DFT results

crystal & case & functional & shortest H-Ru distance (adsorbate H, surface Ru) [Å] \\
\hline
atomic H adsorbed on Ru(10-15) precovered with 2.4 acac per nm² & 1.69 nm² cell, acac: acetylacetonate & rev-vdW-DF2 & 1.87 \\